Computed values

[DFT (r2SCAN)] Cs2H2SiP4O14 [P-1], (001) surface, ending in O over Cs: surface energy = 0.2 J/m²
[r²SCAN+rVV10] Sr3ScSb3 [P21/c], (100) surface, ending in SrSb over Sr: surface energy = 0.6 J/m²
[DFT (r2SCAN)] Zr2Ga [I4/mcm], (101) surface, ending in Zr over Ga: surface energy = 1.8 J/m²
[DFT (r2SCAN)] tetragonal Ba3Sc2O5S [P4/mmm], (113) face, half a layer of Sc2S termination above 2 O: surface energy = 1.1 J/m²
[DFT (r2SCAN)] orthorhombic YMg10Ag2 [Fmmm], (001) face, half a layer of Mg termination above 2 Mg and 2 Mg: surface energy = 0.9 J/m²
[DFT (r2SCAN)] fergusonite LuNbO4, (010) face, 2 O termination above Lu: surface energy = 0.8 J/m²
[r²SCAN+rVV10] C6H4Cl3CsN2O3 [P21/m], (001) surface, ending in Cl (out of HCl) over Cl, C, C, H (out of HCl) and N: surface energy = 0.2 J/m²
[DFT (r2SCAN)] monoclinic Ca3Al2As4 [C2/c], (10-1) face, Al termination above CaAs: surface energy = 0.6 J/m²
[r²SCAN+rVV10] rhombohedral HgCdTeSe [R3m], (11-20) face, HgCdTeSe termination above HgCdTeSe: surface energy = 0.3 J/m²
[DFT (r2SCAN)] Mn2CoAl2B2 [Cmmm], (110) surface, ending in Al over B: surface energy = 2.7 J/m²
[DFT (r2SCAN)] MgZnRhO4 [Imma], (110) surface, ending in half a plane of Zn over MgRhO4: surface energy = 1.4 J/m²
[DFT (r2SCAN)] tetragonal CaFe2P2 [I4/mmm], (001) face, half a layer of Ca termination above P: surface energy = 0.8 J/m²
[DFT (r2SCAN)] orthorhombic Rb2Pt3US6 [Fmmm], (011) face, 2 S termination above RbS: surface energy = 0.6 J/m²
[r²SCAN+rVV10] tetragonal MgHg3Se4 [I-42m], (101) face, half a layer of Hg termination above Se and Hg: surface energy = 0.4 J/m²
[DFT (r2SCAN)] La3Ni2O7 [Cmcm], (511) surface, ending in 5 O over La6Ni4O4: surface energy = 1.2 J/m²
[DFT (r2SCAN)] orthorhombic YAlGe [Cmcm], (010) face, half a layer of Al termination above Ge: surface energy = 1.3 J/m²
[DFT (r2SCAN)] orthorhombic NbRh2 [Cmmm], (131) face, Nb termination above 4 Rh: surface energy = 2.3 J/m²
[DFT (r2SCAN)] hexagonal GdNiP [P6_3/mmc], (10-10) face, half a layer of Gd termination above NiP: surface energy = 1.9 J/m²
[DFT (r2SCAN)] monoclinic CsMoO2(NO3)3 [C2], (10-1) face, 2 O termination above O (out of ON), ON, N (out of ON) and O: surface energy = 0.1 J/m²
[DFT (r2SCAN)] orthorhombic TiCuGe [Pnma], (210) face, Ge termination above Ti: surface energy = 1.5 J/m²
[DFT (r2SCAN)] A15 Nb3Ga [Pm-3n], (110) surface, ending in half a plane of Ga over Nb: surface energy = 2.2 J/m²
[r²SCAN+rVV10] orthorhombic Cd3Zn2TeSe4 [Imm2], (010) face, Se termination above Zn: surface energy = 0.5 J/m²
[DFT (r2SCAN)] rhombohedral Sc2AsS [R-3m], (10-11) face, half a layer of S termination above Sc: surface energy = 1.1 J/m²
[DFT (r2SCAN)] BaCu2F8 [C2], (001) surface, ending in F over F: surface energy = 0.3 J/m²